formula & space group & system & method & result & experiment \\
\hline
anti-Ruddlesden–Popper Ba4As2O & I4/mmm & - & r2SCAN+rVV10 & D_calc 5.23 g/cm3; atomization energy per atom 4.36 eV/atom & - \\
rhombohedral Zr2CN & R-3m & - & DFT (r2SCAN) & D_calc 6.88 g/cm3; atomization energy per atom 7.47 eV/atom; N(EF) 0.25 per eV per atom & - \\
trigonal ZrNbTlC (zirconium niobium thallium carbide) & P-3m1 & - & DFT (r2SCAN) & D_calc 9.62 g/cm3; atomization energy per atom 6.01 eV/atom; N(EF) 0.28 per eV per atom & - \\
triclinic HgGaF4 (mercury gallium fluoride) & P-1 & - & DFT (r2SCAN) & D_calc 6.15 g/cm3; energy relative to competing phases 16 meV/atom; atomization energy per atom 3.51 eV/atom & - \\
langasite-type La3Ga5SnO14 & - & - & DFT (r2SCAN) & D_calc 6.00 g/cm3; atomization energy per atom 5.65 eV/atom & - \\
fcc RhH & - & nonmagnetic calculation & DFT (r2SCAN) & D_calc 10.72 g/cm3; atomization energy per atom 3.82 eV/atom; N(EF) 1.23 per eV per atom & - \\
cubic OsSeS & P213 & - & DFT (r2SCAN) & D_calc 10.21 g/cm3; energy relative to competing phases 20 meV/atom; atomization energy per atom 4.90 eV/atom & - \\
tetragonal KF3 (potassium fluoride) & I4/mcm & - & r2SCAN+rVV10 & D_calc 2.63 g/cm3; energy relative to competing phases 24 meV/atom; atomization energy per atom 2.49 eV/atom & - \\
Sn2(BF4)Cl3 & P31m & - & rev-vdW-DF2 & D_calc 3.74 g/cm3 & - \\
monoclinic Tl2Cu2Hf3Se8 (thallium copper hafnium selenide) & C2/m & - & r2SCAN+rVV10 & D_calc 7.86 g/cm3; energy relative to competing phases -1 meV/atom; atomization energy per atom 4.75 eV/atom & - \\
BaI3Br & Cm & - & r2SCAN+rVV10 & D_calc 4.78 g/cm3; energy relative to competing phases 82 meV/atom; atomization energy per atom 2.95 eV/atom & - \\
orthorhombic SnB4O7 & P21212 & - & r2SCAN+rVV10 & D_calc 3.86 g/cm3; energy relative to competing phases 54 meV/atom; atomization energy per atom 6.42 eV/atom & SnB4O7 (β, Pmn21): density = 4.44 g/cm³ (calculated from X-ray cell) \\
cubic Cu3O4 (copper oxide) & Pm-3n & - & r2SCAN+rVV10 & D_calc 5.93 g/cm3; energy relative to competing phases 157 meV/atom; atomization energy per atom 3.95 eV/atom; N(EF) 0.45 per eV per atom & - \\
orthorhombic Ba3Sr2CaO6 (barium strontium calcium oxide) & Pmm2 & - & DFT (r2SCAN) & D_calc 5.28 g/cm3; energy relative to competing phases 60 meV/atom; atomization energy per atom 5.25 eV/atom & - \\
MgPt2Sn2 & P-4m2 & - & DFT (PBEsol) & D_calc 9.30 g/cm3; N(EF) 0.50 per eV per atom & - \\
cubic Tl2SnCl6 (thallium tin chloride) & Fm-3m & - & r2SCAN+rVV10 & D_calc 5.11 g/cm3; atomization energy per atom 3.09 eV/atom & - \\
monoclinic BaSnV2O8 (barium tin vanadium oxide) & C2/m & - & DFT (r2SCAN) & D_calc 4.24 g/cm3; energy relative to competing phases -8 meV/atom; atomization energy per atom 5.72 eV/atom & - \\
SrBON & P21/c & - & DFT (r2SCAN) & D_calc 4.18 g/cm3; energy relative to competing phases 0 meV/atom; atomization energy per atom 6.08 eV/atom & - \\
3C-SiC & F-43m & - & DFT (r2SCAN) & D_calc 3.22 g/cm3; energy relative to competing phases -299 meV/atom; atomization energy per atom 6.44 eV/atom & density = 3.211 g/cm³ (3C), cohesive energy = 1185 kJ/mol (zinc blende) \\
monoclinic Ag3Ir(CN)6 & Cm & nonmagnetic calculation & DFT (r2SCAN) & D_calc 3.29 g/cm3; atomization energy per atom 5.29 eV/atom & - \\
tetragonal PdP4S5 & P42/mnm & - & DFT (r2SCAN) & D_calc 2.56 g/cm3; energy relative to competing phases 23 meV/atom; atomization energy per atom 3.53 eV/atom & - \\
Mg3SbN & Pm-3m & - & DFT (r2SCAN) & D_calc 4.23 g/cm3; energy relative to competing phases -37 meV/atom; atomization energy per atom 3.25 eV/atom & - \\
rhombohedral B3AsP2 & R3m & - & DFT (r2SCAN) & D_calc 3.80 g/cm3; energy relative to competing phases 39 meV/atom; atomization energy per atom 5.03 eV/atom & - \\
rhombohedral NaVO3 (sodium vanadium oxide) & R3m & - & DFT (r2SCAN) & D_calc 3.73 g/cm3; energy relative to competing phases 73 meV/atom; atomization energy per atom 5.28 eV/atom & NaVO3 (β, metamunirite, Pnma): density = 2.877 g/cm³ (synthetic, specific gravity) \\